formula	case	functional	remark	result
shorted thin-film capacitor of wurtzite-structured GaN(0001) with N-terminated TaN(111) as top and bottom electrodes	8 cation planes thick, rock-salt TaN strained to fit the film, abrupt single-domain model, at the interface that the polarization points toward	r²SCAN+rVV10	not checked against measurements; an electrode reconstructed	areal density of contacts from the film's Ga to the electrode's N 11.4 per nm²; shortest length of contacts from the film's Ga to the electrode's N 1.94 Å; mean length of contacts from the film's Ga to the electrode's N 1.94 Å
shorted thin-film capacitor of wurtzite-structured GaN(0001) with N-terminated TiN(111) as top and bottom electrodes	8 cation planes thick, rock-salt TiN strained to fit the film, abrupt single-domain model, at the interface that the polarization points toward	r²SCAN+rVV10	not checked against measurements; the electrode is strained by up to 6.6%; an electrode reconstructed	areal density of contacts from the film's Ga to the electrode's N 11.4 per nm²; shortest length of contacts from the film's Ga to the electrode's N 1.94 Å; mean length of contacts from the film's Ga to the electrode's N 1.94 Å; areal density of contacts from the film's Ga to the electrode's Ti 11.4 per nm²; shortest length of contacts from the film's Ga to the electrode's Ti 3.35 Å; mean length of contacts from the film's Ga to the electrode's Ti 3.35 Å